Computed values

## tetragonal Zn2Au4Sr (I4/mmm)
r2SCAN meta-GGA results
reflectivity (450 nm): 68 %
reflectivity (550 nm): 69 %
reflectivity (633 nm): 69 %
reflectivity (650 nm): 67 %

## monoclinic Au5Hf (C2/m)
r2SCAN meta-GGA results
reflectivity (450 nm): 45 %
reflectivity (550 nm): 47 %
reflectivity (633 nm): 51 %
reflectivity (650 nm): 52 %

## hexagonal Bi3Zr5S (P6_3/mcm)
r2SCAN meta-GGA results
reflectivity (450 nm): 45 %
reflectivity (550 nm): 50 %
reflectivity (633 nm): 56 %
reflectivity (650 nm): 58 %

## tetragonal Sn4RhSc (I4/mcm)
r2SCAN meta-GGA results
reflectivity (450 nm): 51 %
reflectivity (550 nm): 54 %
reflectivity (633 nm): 55 %
reflectivity (650 nm): 54 %

## tetragonal InRhCa2Ba (P4/mmm)
r2SCAN meta-GGA results
reflectivity (450 nm): 39 %
reflectivity (550 nm): 44 %
reflectivity (633 nm): 45 %
reflectivity (650 nm): 45 %

## rhombohedral Al3Au6La2 (R-3c)
r2SCAN meta-GGA results
reflectivity (450 nm): 48 %
reflectivity (550 nm): 53 %
reflectivity (633 nm): 55 %
reflectivity (650 nm): 55 %

## orthorhombic GaMg4Ge3 (Pmm2)
r2SCAN meta-GGA results
reflectivity (450 nm): 58 %
reflectivity (550 nm): 48 %
reflectivity (633 nm): 48 %
reflectivity (650 nm): 47 %

## orthorhombic AuSb2P (Pmm2)
r2SCAN meta-GGA results
reflectivity (450 nm): 74 %
reflectivity (550 nm): 66 %
reflectivity (633 nm): 68 %
reflectivity (650 nm): 68 %

## tetragonal Pt3PdSc4 (P4/mmm)
r2SCAN meta-GGA results
reflectivity (450 nm): 17 %
reflectivity (550 nm): 52 %
reflectivity (633 nm): 60 %
reflectivity (650 nm): 63 %

## orthorhombic CuRhYLa (Amm2)
r2SCAN meta-GGA results
reflectivity (450 nm): 50 %
reflectivity (550 nm): 49 %
reflectivity (633 nm): 55 %
reflectivity (650 nm): 55 %

## tetragonal RhOsEuSi2 (I-4m2)
r2SCAN meta-GGA results
reflectivity (450 nm): 46 %
reflectivity (550 nm): 45 %
reflectivity (633 nm): 45 %
reflectivity (650 nm): 44 %

## tetragonal Co2Si3P (P-4m2)
r2SCAN meta-GGA results
reflectivity (450 nm): 38 %
reflectivity (550 nm): 35 %
reflectivity (633 nm): 32 %
reflectivity (650 nm): 31 %

## tetragonal AlIrCaSi2 (I-4m2)
r2SCAN meta-GGA results
reflectivity (450 nm): 47 %
reflectivity (550 nm): 50 %
reflectivity (633 nm): 50 %
reflectivity (650 nm): 47 %

## monoclinic IrSc2Si2 (C2/m)
r2SCAN meta-GGA results
reflectivity (450 nm): 45 %
reflectivity (550 nm): 44 %
reflectivity (633 nm): 46 %
reflectivity (650 nm): 45 %

## hexagonal ZnBaSi (P6_3/mmc)
r2SCAN meta-GGA results
reflectivity (450 nm): 33 %
reflectivity (550 nm): 32 %
reflectivity (633 nm): 40 %
reflectivity (650 nm): 41 %

## tetragonal ZrScAs2 (P4/mmm)
r2SCAN meta-GGA results
reflectivity (450 nm): 39 %
reflectivity (550 nm): 37 %
reflectivity (633 nm): 35 %
reflectivity (650 nm): 35 %

## orthorhombic SnPd4Zr (Cmmm)
r2SCAN meta-GGA results
reflectivity (450 nm): 44 %
reflectivity (550 nm): 48 %
reflectivity (633 nm): 46 %
reflectivity (650 nm): 45 %

## orthorhombic CuCaBaSi3 (Fmmm)
r2SCAN meta-GGA results
reflectivity (450 nm): 41 %
reflectivity (550 nm): 39 %
reflectivity (633 nm): 38 %
reflectivity (650 nm): 39 %

## tetragonal CrMo4Ta5 (P4/mmm)
r2SCAN meta-GGA results
reflectivity (450 nm): 51 %
reflectivity (550 nm): 49 %
reflectivity (633 nm): 53 %
reflectivity (650 nm): 54 %

## trigonal Zn2Au4Ca2Ba3 (P-3m1)
r2SCAN meta-GGA results
reflectivity (450 nm): 58 %
reflectivity (550 nm): 72 %
reflectivity (633 nm): 70 %
reflectivity (650 nm): 70 %

## rhombohedral ZrPuAs2 (R-3m)
r2SCAN meta-GGA results
reflectivity (450 nm): 40 %
reflectivity (550 nm): 40 %
reflectivity (633 nm): 42 %
reflectivity (650 nm): 44 %

## orthorhombic Rh4La3As4 (Immm)
r2SCAN meta-GGA results
reflectivity (450 nm): 45 %
reflectivity (550 nm): 45 %
reflectivity (633 nm): 48 %
reflectivity (650 nm): 48 %

## hexagonal SnAlNb4C2 (P-6m2)
r2SCAN meta-GGA results
reflectivity (450 nm): 48 %
reflectivity (550 nm): 46 %
reflectivity (633 nm): 46 %
reflectivity (650 nm): 46 %

## cubic AgNi4Nb (F-43m)
r2SCAN meta-GGA results
reflectivity (450 nm): 57 %
reflectivity (550 nm): 57 %
reflectivity (633 nm): 60 %
reflectivity (650 nm): 62 %

## tetragonal Ga3Ir4ScLa2 (P-4m2)
r2SCAN meta-GGA results
reflectivity (450 nm): 51 %
reflectivity (550 nm): 50 %
reflectivity (633 nm): 49 %
reflectivity (650 nm): 50 %

## monoclinic Pd8TeSe2 (C2/m)
r2SCAN meta-GGA results
reflectivity (450 nm): 50 %
reflectivity (550 nm): 51 %
reflectivity (633 nm): 56 %
reflectivity (650 nm): 57 %

## SrTi2Pt2 (I4/mmm)
r2SCAN meta-GGA results
reflectivity (450 nm): 42 %
reflectivity (550 nm): 46 %
reflectivity (633 nm): 50 %
reflectivity (650 nm): 49 %

## U2ScB6C3 (P6/mmm)
r2SCAN meta-GGA results
reflectivity (450 nm): 46 %
reflectivity (550 nm): 48 %
reflectivity (633 nm): 48 %
reflectivity (650 nm): 48 %

## Eu2AuGe3 (Fmmm)
r2SCAN meta-GGA results
reflectivity (450 nm): 45 %
reflectivity (550 nm): 47 %
reflectivity (633 nm): 44 %
reflectivity (650 nm): 43 %

## YScRu (I4mm)
r2SCAN meta-GGA results
reflectivity (450 nm): 44 %
reflectivity (550 nm): 47 %
reflectivity (633 nm): 51 %
reflectivity (650 nm): 52 %

## Co (Fm-3m)
r2SCAN meta-GGA results
reflectivity (450 nm): 52 %
reflectivity (550 nm): 66 %
reflectivity (633 nm): 62 %
reflectivity (650 nm): 63 %

## tetragonal Pt4RhRu4 (I4/mmm)
r2SCAN meta-GGA results
reflectivity (450 nm): 75 %
reflectivity (550 nm): 78 %
reflectivity (633 nm): 80 %
reflectivity (650 nm): 80 %